Simulation summary

Crystal & Symmetry & Case & Method & Remark & Result \\
\hline
amorphous In-Zn mixed oxide with a molar In-to-Zn ratio of 1:1 & - & O atom (bonded to 2 In and 2 Zn at 1.85 to 2.36 Å), pristine, quenched model 7 & r2SCAN with semicore states & such values missed their lab check; a learned potential made the glass & electric quadrupole coupling constant C_Q of the O-17 nucleus 2.64 MHz \\
cleavage of AlCl3* into AlCl2* + Cl* on a RuAl(100) slab terminated by Al and pre-covered by 11.2 CO per nm² & - & simulation cell of 1.07 nm² in the surface plane & rev-vdW-DF2 & the saddle has no imaginary mode on a rigid slab; the layer rearranges into a higher form than its reference, and a lower one may exist & Al-Cl bond length in the transition state (breaking bond) 3.44 Å; ZPE correction to Ea,fwd 0.02 eV \\
amorphous In-Ga-Zn oxide (In:Ga:Zn = 3:1:1) & - & O atom (of a hydroxyl; neighbours Ga at 1.92 Å (which has 6 O), Zn at 2.03 Å (5 O), In at 2.59 Å (6 O); H at 0.984 Å; 0.98 Å from the defect) at interstitial H (charge +1; as a hydroxyl; nearest metals Ga at 2.4 Å, Zn at 2.4 Å, Zn at 2.7 Å, In at 3.0 Å and In at 3.2 Å), 1 eV broadening, energy scale calibrated to ZnO's measured peak & r2SCAN with half a core hole & not checked against measurements; a learned potential made the glass & absolute height of the 1st of 2 peaks in the oxygen K-edge absorption spectrum 1.01 Mb; absolute height of the 2nd of 2 peaks in the oxygen K-edge absorption spectrum 1.21 Mb \\
ordered Hf0.5Zr0.5O2 & Pc & hafnium-site scandium, polar orthorhombic phase, Hf and Zr in alternate (001) planes, charge +1, spin 1, about C1 symmetry, nucleus: O with 2 Hf at 2.02 to 2.23 Å and 1 Zr at 2.17 Å, 2.56 Å from the atom with the most spin & r2SCAN on HSE06 geometries & a lower, rearranged state exists; in a test radical the isotropic part was over 25% off the all-electron value & ¹⁷O A_iso -10.3 MHz; electron–nuclear dipolar coupling constant T for ¹⁷O (A∥ = A_iso + 2T) -9.67 MHz \\
amorphous SiO2 with 4.1 OH per nm² & - & C atom (bonded to 2 H, O and C; one of 4 alike) of intact adsorbed Hf(OEt)4, coverage 0.34 per nm² & r2SCAN ΔSCF on r2SCAN+rVV10 geometries & not checked against measurements; one small patch, and a learned potential made the glass; the surface is metastable, as it has a lower form; at best metastable, as a reacted form is lower & core-level C 1s binding-energy shift (relative to C bonded to 2 H, O and C in gaseous Hf(OEt)4) 0.00 eV; initial-state part of the C 1s shift (relative to C bonded to 2 H, O and C in gaseous Hf(OEt)4) 0.41 eV; final-state (screening) part of the C 1s shift (relative to C bonded to 2 H, O and C in gaseous Hf(OEt)4) -0.41 eV \\
Ge_Zr substitutional defect in amorphous Zr41Si11N48 & - & mean across local environments, one per site & RPBE on r2SCAN geometries & not checked against measurements; a learned potential made the glass; some hops differ from the host atom's; sites were chosen for an easy hop of the host's atom & dopant–vacancy pair binding energy, adjacent Zr vacancy, positive if attractive 0.38 eV \\
gas-phase oxidative addition Ir(EtCp)(CO) + H2O → IrH(EtCp)(OH)(CO) & - & - & PW6B95-D3(BJ)//ωB97X-D3(BJ) & the same calculation in ωB97M-V missed its lab check on transition metals' reaction enthalpies; strong spin-orbit coupling is left out & heat of reaction ΔH at 298 K -131.2 kJ/mol \\
single Ga impurity atom in low-density glassy SiO2 & - & q = +2, average of the lowest-energy sites of the cells & DFT (r2SCAN) & this method missed its lab check; the glass is a bond-switching model & distance between Ga and the closest atom 2.03 Å \\